monoclinic ordered GeS0.5Se1.5 (Cm), (001) biaxial strain, ε∥ = -3.6%, ε⊥ = 0 / r2SCAN+D3(BJ) (remark: without LO-TO splitting) / highest Γ-point phonon frequency 422 cm⁻¹